{"formula": "C2I2O2Os", "sg": "P21/c", "xc": "r2SCAN+rVV10", "magnetic moment per atom [μ_B/atom]": 0.00}
{"formula": "O6Sn2Zr", "sg": "P-31m", "xc": "DFT-r2SCAN", "magnetic moment per atom [μ_B/atom]": 0.00}
{"formula": "Mg4CdS5", "sg": "C2/m", "xc": "r2SCAN+rVV10", "magnetic moment per atom [μ_B/atom]": 0.00}
{"formula": "AlGa2Nb", "sg": "I-4m2", "xc": "r2SCAN+rVV10", "magnetic moment per atom [μ_B/atom]": 0.00}
{"formula": "AlGaLa2O6", "sg": "R-3", "xc": "PBE0", "magnetic moment per atom [μ_B/atom]": 0.00}
{"formula": "KBa4C12H8", "sg": "P-3m1", "xc": "r2SCAN+rVV10", "magnetic moment per atom [μ_B/atom]": 0.00}
{"formula": "LaSe2Th", "sg": "R-3m", "xc": "DFT-r2SCAN", "magnetic moment per atom [μ_B/atom]": 0.00}
{"formula": "Mo3N4W", "sg": "P63mc", "xc": "DFT-PBEsol", "magnetic moment per atom [μ_B/atom]": 0.00}
{"formula": "CsCu2NbSe2S2", "sg": "Ama2", "xc": "r2SCAN+rVV10", "magnetic moment per atom [μ_B/atom]": 0.00}
{"formula": "F3GaNa2O4S", "sg": "Pbcn", "xc": "DFT-r2SCAN", "magnetic moment per atom [μ_B/atom]": 0.00}
{"formula": "AlCaY", "sg": "P63/mmc", "xc": "DFT-r2SCAN", "magnetic moment per atom [μ_B/atom]": 0.00}
{"formula": "clinopyroxene O3SiZn", "xc": "DFT-r2SCAN", "magnetic moment per atom [μ_B/atom]": 0.00}
{"formula": "RaNi2B2", "sg": "Cmcm", "xc": "DFT-r2SCAN", "magnetic moment per atom [μ_B/atom]": 0.00}
{"formula": "AgCuZnSiS4", "sg": "I-4", "xc": "DFT-HSE06", "magnetic moment per atom [μ_B/atom]": 0.00}
{"formula": "AlGaN2", "sg": "Pna21", "xc": "DFT-r2SCAN", "magnetic moment per atom [μ_B/atom]": 0.00}
{"formula": "Co2OsSbSc12Si2", "sg": "Immm", "xc": "DFT-r2SCAN", "magnetic moment per atom [μ_B/atom]": 0.00}
{"formula": "Cu7O33V12", "sg": "P-1", "xc": "r2SCAN+U", "remark": "the magnetic order is undecided", "magnetic moment per atom [μ_B/atom]": 0.02}
{"formula": "Be2CaRh3", "sg": "P6/mmm", "xc": "DFT-r2SCAN", "magnetic moment per atom [μ_B/atom]": 0.00}
{"formula": "Cd8CuHg2MoSe4Te8", "sg": "Cm", "xc": "r2SCAN+rVV10", "remark": "the magnetic order is undecided", "magnetic moment per atom [μ_B/atom]": 0.12}
{"formula": "Ti11Si5", "sg": "I422", "xc": "DFT-r2SCAN", "magnetic moment per atom [μ_B/atom]": 0.00}
{"formula": "Mg2CdF6", "sg": "P42/mnm", "xc": "DFT-PBEsol", "magnetic moment per atom [μ_B/atom]": 0.00}
{"formula": "BCu11Hg6Sn5Te24Zn", "sg": "P1", "xc": "DFT-r2SCAN", "magnetic moment per atom [μ_B/atom]": 0.00}
{"formula": "Na2S12Zn11", "sg": "P42/nmc", "xc": "r2SCAN+rVV10", "magnetic moment per atom [μ_B/atom]": 0.00}
{"formula": "CuZn2AlS4", "sg": "Pmn21", "xc": "DFT-r2SCAN", "magnetic moment per atom [μ_B/atom]": 0.00}
{"formula": "C12Hf19Te5", "sg": "P3m1", "xc": "DFT-r2SCAN", "magnetic moment per atom [μ_B/atom]": 0.00}
{"formula": "AlLa4Te3", "sg": "Pm-3m", "xc": "DFT-r2SCAN", "magnetic moment per atom [μ_B/atom]": 0.00}
{"formula": "N2SiZn", "sg": "P-42c", "xc": "DFT-HSE06", "magnetic moment per atom [μ_B/atom]": 0.00}
{"formula": "In2Si3TeZr2", "sg": "Pmmm", "xc": "r2SCAN+rVV10", "magnetic moment per atom [μ_B/atom]": 0.00}
{"formula": "Mg3GeS4", "sg": "Cmmm", "xc": "r2SCAN+rVV10", "magnetic moment per atom [μ_B/atom]": 0.00}
{"formula": "BeN2Th", "sg": "Pnma", "xc": "r2SCANh", "magnetic moment per atom [μ_B/atom]": 0.00}
{"formula": "CrGeRbS2Se2", "sg": "R3", "xc": "DFT-r2SCAN", "remark": "the magnetic order is undecided", "magnetic moment per atom [μ_B/atom]": 0.43}
{"formula": "chalcostibite-type CuSbSe2", "xc": "DFT-r2SCAN", "magnetic moment per atom [μ_B/atom]": 0.00}